[r2SCAN] Cl5Cs2GeI in I4mm, -0.75% (110) biaxial strain: strain component in the direction normal to (110) = 0.639 %
[r2SCAN] AgIr7 in P4/mmm, -1.5% (110) biaxial strain: strain component in the direction normal to (110) = 1.214 %
[r2SCAN] chalcopyrite lithium indium ditelluride, +1.6% (110) biaxial strain: strain component in the direction normal to (110) = -1.261 %
[r2SCAN] Cu2HfRh4Zr5 in I4mm, +1.5% (110) biaxial strain: strain component in the direction normal to (110) = -2.244 %
[r2SCAN] zircon (ZrSiO4), +4.5% (110) biaxial strain: strain component in the direction normal to (110) = -5.242 %
[r2SCAN] cristobalite-type germanium(IV) oxide in P41212, +2% (110) biaxial strain: strain component in the direction normal to (110) = -1.071 %
[r2SCAN] Au2BaGaGe in I-4m2, -1.5% (110) biaxial strain: strain component in the direction normal to (110) = 2.179 %
[r2SCAN] AgAlNi2O4 in I-42m, -1.2% (110) biaxial strain: strain component in the direction normal to (110) = 4.314 %
[r2SCAN] chalcopyrite silver thioaluminate, -1.2% (110) biaxial strain: strain component in the direction normal to (110) = 1.190 %
[r2SCAN] GeO8Zr3 in I-42m, -1% (110) biaxial strain: strain component in the direction normal to (110) = 0.808 %
[r2SCAN] NaCuC2 in P4/mmm, -1% biaxial strain in the (110) plane: strain component in the direction normal to (110) = 0.364 %
[r2SCAN] Ag5BrI4 in I4/mmm, +1% biaxial strain in the (110) plane: strain component in the direction normal to (110) = -1.001 %
[r2SCAN] Al2SrTe4 in P4/nbm, -2% (110) biaxial strain: strain component in the direction normal to (110) = 1.251 %
[HSE06] AgGa3As2Se2 in P-4m2, +2.4% biaxial strain in the (110) plane: strain component in the direction normal to (110) = -2.561 %
[r2SCAN] CdMg2Se4Zn in P-4m2, -2% (110) biaxial strain: strain component in the direction normal to (110) = 2.619 %
[HSE06] AlGaN3Sc in I4mm, +1.5% (110) biaxial strain: strain component in the direction normal to (110) = -1.164 %
[r2SCAN] Cu2InPd2Sn in I4mm, -0.8% (110) biaxial strain: strain component in the direction normal to (110) = 0.790 %
[r2SCAN] AlB2N3 in I-4m2, +2.25% biaxial strain in the (110) plane: strain component in the direction normal to (110) = -1.674 %
[r2SCAN] HfTi3Mo2Pt2 in I4mm, +1.2% biaxial strain in the (110) plane: strain component in the direction normal to (110) = -1.260 %
[PBEsol] La6MnN2Zn in I4/mmm, -2.4% (110) biaxial strain: strain component in the direction normal to (110) = 2.069 %
[HSE06] chalcopyrite copper aluminium disulphide in I-42d, +3% (110) biaxial strain: strain component in the direction normal to (110) = -2.087 %
[r2SCAN] Ag8Al in I4/mmm, -1.5% (110) biaxial strain: strain component in the direction normal to (110) = 2.178 %
[r2SCAN] gamma-CuTi in P4/nmm, +3% (110) biaxial strain: strain component in the direction normal to (110) = -2.212 %
[r2SCAN] niobium monoarsenide (NbAs) in I41md, +1% (110) biaxial strain: strain component in the direction normal to (110) = -0.401 %